DFT results

RPBE predicts that a Re adatom on bare RuAl(110) (adsorbed without reacting with the surface) (remark: the same calculation in r2SCAN+rVV10 missed its lab check) has an energy released on adsorbing a free atom from vacuum (positive if exothermic) of 4.87 eV.
DFT (PBEsol) predicts that a single Mn adatom on hydroxylated monoclinic HfO2(-111), with 2.3 terminal OH and 2.3 bridging OH per nm² (adsorbed without reacting with the surface) (remark: the same calculation in r2SCAN+rVV10 missed its lab check) has an energy released on adsorbing a free atom from vacuum (positive if exothermic) of 1.36 eV.
HSE06+D3(BJ)//r2SCAN+rVV10 predicts that a single Ni adatom on 4H-SiC(0001), with one H on each top Si atom (reacted surface configurations included) (remark: the same calculation in r2SCAN+rVV10 missed its lab check; it reacts with the surface, and a lower structure may well be missing) has an energy released on adsorbing a free atom from vacuum (positive if exothermic) of 2.18 eV.
HSE06+D3(BJ)//r2SCAN+rVV10 gives a single Cu adatom on bare monoclinic WO3(001) (unreacted with the surface) (remark: the same calculation in r2SCAN+rVV10 missed its lab check; the program warned about an electronic state) an energy released on adsorbing a free atom from vacuum (positive if exothermic) of 2.67 eV.
rev-vdW-DF2 predicts that a single Zn adatom on bare wurtzite ZnO(10-10) (unreacted with the surface) (remark: the same calculation in r2SCAN+rVV10 missed its lab check) has an energy released on adsorbing a free atom from vacuum (positive if exothermic) of 0.79 eV.
r2SCAN+rVV10 predicts that a W adatom on bare GaAs(110) (reacted surface configurations included) (remark: this method missed its lab check; may include a change of the surface itself; an atom lies within the surface; it reacts with the surface, and a lower structure may well be missing) has an energy released on adsorbing a free atom from vacuum (positive if exothermic) of 4.79 eV.
r2SCAN+rVV10 gives a single Fe adatom on bare C54-TiSi2(001) (reacted surface configurations included) (remark: this method missed its lab check; may include a change of the surface itself; it reacts with the surface, and a lower structure may well be missing; the thin slab distorts; the surface is metastable, as it has a lower form) an energy released on adsorbing a free atom from vacuum (positive if exothermic) of 5.01 eV.